Task: estimate the HISS result for oxygen interstitial defect in amorphous In-Ga-Zn oxide of metal composition In:Ga:Zn = 4:1:1 (at a site where it rests at charge 0 as a peroxide ion, with O bonded to Zn at 2.01 Å, In at 2.21 Å, In at 2.65 Å, and O bonded to In at 2.20 Å, In at 2.26 Å) (remark: a learned potential made the glass; not checked against measurements, and a related check on crystals missed; one site in one model; includes a lasting rearrangement of the glass).
Answer: (0/2−) defect level below the bottom of the conduction band 0.84 eV

Q: What does r2SCAN give for interstitial H in amorphous In-Mg-O with an In/Mg atomic ratio of 5/1 (145-atom sample no. 3) (remark: a learned potential made the glass; not checked against measurements; the RPA puts such levels lower in energy; the trap may ionise in a larger cell)?
A: The energy of the conduction band minimum relative to the (+1/-1) transition level, between each charge state's most favourable site is -1.16 eV.

Q: What does r2SCAN give for interstitial H in amorphous In-Ti oxide (In:Ti = 5:1) (155-atom sample no. 2) (remark: a learned potential made the glass; not checked against measurements; the RPA puts such levels lower in energy)?
A: The conduction band minimum minus the (+1/-1) transition level from the lowest formation energy over sites in each charge state (only the hydride included for -1) is -1.08 eV and the energy of the conduction band minimum relative to the (+1/-1) transition level, between each charge state's most favourable site is -0.73 eV.

Task: estimate the DD-RSH-CAM result for a Re-on-Mo substitution (ReMo) in 2H-MoS$_2$ (remark: spin-orbit coupling matters here, and is left out; less sure for a partly filled d or f shell).
Answer: (+/0) defect level below the bottom of the conduction band 0.46 eV

Q: What does HISS give for hydrogen interstitial defect in amorphous Ga-Sn-Zn oxide of metal composition Ga:Sn:Zn = 1:2:4 (mean over sites) (remark: a learned potential made the glass; not checked against measurements)?
A: The (+/−) defect level below the bottom of the conduction band is -0.03 eV, the E$_C$ − ε(+1/-1) after any downhill hop in each charge state is -0.03 eV and the thermodynamic transition level (+1/-1) below E$_C$ (only the hydride considered at q = -1) is -0.52 eV.